Computed values

formula & symmetry & case & functional & remark & result \\
\hline
HfZrPd4In2 & P-6m2 & neutral Pd vacancy (next to 3 Hf, 3 In, 4 Pd and 1 Zr), 32-atom cell & r2SCAN meta-GGA & - & near-Fermi-level density of states (DOS, window half-width ≈ 0.4 eV) 0.502 states/eV per atom \\
CoMn3 & No. 123 & substitutional rhodium impurity at the cobalt site (RhCo), site fraction 1/8 & r2SCAN+rVV10 & doubtful: it relaxed to a cell whose proportions differ from the given one's by over 8% & near-Fermi-level density of states (DOS, window half-width ≈ 0.4 eV) 0.734 states/eV per atom; spin polarization near EF -44.49 %; total magnetic moment per cell 103 μB; largest local magnetic moment (spin contribution) 4.123 μB \\
GaRuSr2N & No. 123 & neutral nitrogen vacancy (VN), periodic cell with 30 atoms & DFT (PBEsol) & - & near-Fermi-level density of states (DOS, window half-width ≈ 0.4 eV) 0.584 states/eV per atom \\
NiZr6Cl15 & No. 229 & substitutional tellurium impurity at the chlorine site (TeCl) (site 1 of 2), site fraction 1/30 & BEEF-vdW & - & near-Fermi-level density of states (DOS, window half-width ≈ 0.4 eV) 0.319 states/eV per atom \\